Si(100)-2×1:H, with a single H on every dimer atom, SiH3Cl adsorbed, 1.18 nm² cell, gas at 10 Pa by transition-state theory on optB88-vdW//r2SCAN+rVV10 (remark: not checked against measurements) => log10 θeq of the intact molecule at 250 °C, neglecting reactions -8.6
clean tungsten (110) surface, reaction Si(nPr)Cl3 → SiC3H7* + Cl* + Cl* + Cl* (Si(nPr)Cl3 = trichloro(propyl)silane), 1.13 nm² cell, gas at 10 Pa by transition-state theory on rev-vdW-DF2//r2SCAN+rVV10 (remark: this method missed its lab check on sticking probabilities; a higher saddle may lie on the way; an approximate top, which may be no true saddle; with estimated vibrations) => log10 of the net rate per site in s⁻¹ at 150 °C, ignoring competing reactions 4.2, log10 of the net rate per site in s⁻¹ at 250 °C, ignoring competing reactions 3.8, log10 of the net rate per site in s⁻¹ at 350 °C, ignoring competing reactions 3.1, log10 of the net rate per site in s⁻¹ at 450 °C, ignoring competing reactions 2.5